Relaxed structures from a DFT study of CF2 adsorbed on bare Ag(111)

They can include metastable forms and reference structures, such as a clean host or a free molecule. Learned potentials proposed many of the starting structures, and made any amorphous part.

A slab (Ag64CF2), relaxed in r2SCAN+rVV10 with the first 32 atoms held:
67
Lattice="11.5303 0 0 -5.7651 9.9855 0 0 0 24" pbc="T T F"
Ag 0 1.664 5
Ag 2.883 1.664 5
Ag 5.765 1.664 5
Ag 8.648 1.664 5
Ag -1.441 4.161 5
Ag 1.441 4.161 5
Ag 4.324 4.161 5
Ag 7.206 4.161 5
Ag -2.883 6.657 5
Ag 0 6.657 5
Ag 2.883 6.657 5
Ag 5.765 6.657 5
Ag -4.324 9.153 5
Ag -1.441 9.153 5
Ag 1.441 9.153 5
Ag 4.324 9.153 5
Ag 1.441 0.832 7.354
Ag 4.324 0.832 7.354
Ag 7.206 0.832 7.354
Ag 10.089 0.832 7.354
Ag 0 3.329 7.354
Ag 2.883 3.329 7.354
Ag 5.765 3.329 7.354
Ag 8.648 3.329 7.354
Ag -1.441 5.825 7.354
Ag 1.441 5.825 7.354
Ag 4.324 5.825 7.354
Ag 7.206 5.825 7.354
Ag -2.883 8.321 7.354
Ag 0 8.321 7.354
Ag 2.883 8.321 7.354
Ag 5.765 8.321 7.354
Ag 2.855 0.017 9.682
Ag 5.751 0.015 9.686
Ag 8.627 0.007 9.684
Ag 11.508 0.006 9.684
Ag 1.416 2.513 9.686
Ag 4.304 2.514 9.69
Ag 7.187 2.509 9.689
Ag 10.067 2.502 9.673
Ag -0.029 5.023 9.705
Ag 2.862 5.009 9.687
Ag 5.746 5.007 9.689
Ag 8.63 5.018 9.703
Ag -4.32 7.49 9.713
Ag -1.464 7.505 9.696
Ag 1.396 7.494 9.718
Ag 4.302 7.5 9.692
Ag -0.019 1.662 12.03
Ag 2.85 1.702 12.036
Ag 5.745 1.703 12.039
Ag 8.621 1.661 12.034
Ag -1.469 4.098 11.988
Ag 1.421 4.175 12.022
Ag 4.3 4.184 12.037
Ag 7.176 4.169 12.03
Ag 2.859 6.674 12.041
Ag 5.74 6.673 12.04
Ag -4.35 9.176 12.026
Ag -1.463 9.25 11.985
Ag 1.423 9.184 12.033
Ag 4.301 9.163 12.035
Ag -2.925 6.662 12.117
Ag -0.005 6.693 12.106
C -1.452 6.665 13.824
F -1.419 5.602 14.63
F -1.486 7.722 14.637

A slab (Ag64CF2), relaxed in rev-vdW-DF2 with the first 32 atoms held:
67
Lattice="11.6167 0 0 -5.8084 10.0604 0 0 0 24.18" pbc="T T F"
Ag 0 1.676 5.037
Ag 2.905 1.676 5.037
Ag 5.808 1.676 5.037
Ag 8.713 1.676 5.037
Ag -1.452 4.192 5.037
Ag 1.452 4.192 5.037
Ag 4.356 4.192 5.037
Ag 7.26 4.192 5.037
Ag -2.905 6.707 5.037
Ag 0 6.707 5.037
Ag 2.905 6.707 5.037
Ag 5.808 6.707 5.037
Ag -4.356 9.222 5.037
Ag -1.452 9.222 5.037
Ag 1.452 9.222 5.037
Ag 4.356 9.222 5.037
Ag 1.452 0.838 7.409
Ag 4.356 0.838 7.409
Ag 7.26 0.838 7.409
Ag 10.165 0.838 7.409
Ag 0 3.354 7.409
Ag 2.905 3.354 7.409
Ag 5.808 3.354 7.409
Ag 8.713 3.354 7.409
Ag -1.452 5.869 7.409
Ag 1.452 5.869 7.409
Ag 4.356 5.869 7.409
Ag 7.26 5.869 7.409
Ag -2.905 8.383 7.409
Ag 0 8.383 7.409
Ag 2.905 8.383 7.409
Ag 5.808 8.383 7.409
Ag 11.586 0.018 9.743
Ag 5.764 0.001 9.794
Ag 8.682 0.02 9.755
Ag 1.432 2.521 9.758
Ag 4.34 2.527 9.763
Ag 7.235 2.53 9.762
Ag 10.132 2.531 9.755
Ag -0.024 5.032 9.752
Ag 2.888 5.04 9.763
Ag 5.79 5.038 9.764
Ag 8.689 5.068 9.794
Ag -4.358 7.551 9.774
Ag -1.471 7.556 9.768
Ag 1.439 7.565 9.752
Ag 4.341 7.559 9.759
Ag -2.909 10.059 9.774
Ag -0.037 1.704 12.116
Ag 2.885 1.691 12.117
Ag 5.787 1.691 12.135
Ag 8.682 1.694 12.126
Ag -1.47 4.198 12.12
Ag 1.447 4.186 12.121
Ag 4.342 4.2 12.13
Ag 7.238 4.203 12.135
Ag 0.049 6.678 12.06
Ag 2.907 6.714 12.121
Ag 5.787 6.716 12.117
Ag 1.438 9.235 12.12
Ag 4.314 9.241 12.116
Ag -4.447 9.274 12.066
Ag -2.928 6.7 12.218
Ag -1.458 9.246 12.218
C -2.208 7.981 13.927
F -1.283 7.449 14.748
F -3.137 8.52 14.74

A slab (Ag64CF2), relaxed in vdW-DF2 with the first 32 atoms held:
67
Lattice="12.2405 0 0 -6.1203 10.6006 0 0 0 25.4784" pbc="T T F"
Ag 0 1.767 5.308
Ag 3.061 1.767 5.308
Ag 6.12 1.767 5.308
Ag 9.181 1.767 5.308
Ag -1.53 4.417 5.308
Ag 1.53 4.417 5.308
Ag 4.59 4.417 5.308
Ag 7.65 4.417 5.308
Ag -3.061 7.067 5.308
Ag 0 7.067 5.308
Ag 3.061 7.067 5.308
Ag 6.12 7.067 5.308
Ag -4.59 9.717 5.308
Ag -1.53 9.717 5.308
Ag 1.53 9.717 5.308
Ag 4.59 9.717 5.308
Ag 1.53 0.883 7.807
Ag 4.59 0.883 7.807
Ag 7.65 0.883 7.807
Ag 10.71 0.883 7.807
Ag 0 3.534 7.807
Ag 3.061 3.534 7.807
Ag 6.12 3.534 7.807
Ag 9.181 3.534 7.807
Ag -1.53 6.184 7.807
Ag 1.53 6.184 7.807
Ag 4.59 6.184 7.807
Ag 7.65 6.184 7.807
Ag -3.061 8.834 7.807
Ag 0 8.834 7.807
Ag 3.061 8.834 7.807
Ag 6.12 8.834 7.807
Ag 12.212 0.016 10.25
Ag 9.158 0.016 10.276
Ag 1.526 2.647 10.281
Ag 4.588 2.653 10.287
Ag 7.636 2.658 10.285
Ag 10.685 2.661 10.276
Ag -3.071 5.337 10.334
Ag -0.014 5.286 10.266
Ag 3.06 5.3 10.285
Ag 6.117 5.301 10.287
Ag -4.566 7.947 10.318
Ag -1.535 7.953 10.33
Ag 1.535 7.969 10.266
Ag 4.59 7.956 10.281
Ag -3.045 10.581 10.318
Ag -0.037 10.592 10.334
Ag 0.129 6.992 12.693
Ag -4.723 9.794 12.699
Ag -0.032 1.798 12.789
Ag 3.055 1.776 12.784
Ag 6.127 1.786 12.801
Ag 9.169 1.773 12.794
Ag -1.523 4.404 12.791
Ag 1.557 4.384 12.797
Ag 4.593 4.415 12.797
Ag 7.636 4.401 12.801
Ag 3.102 7.06 12.797
Ag 6.11 7.067 12.785
Ag 1.545 9.717 12.791
Ag 4.546 9.729 12.789
Ag -3.104 6.971 12.931
Ag -1.469 9.803 12.931
C -2.309 8.4 14.604
F -1.373 7.861 15.448
F -3.255 8.947 15.432
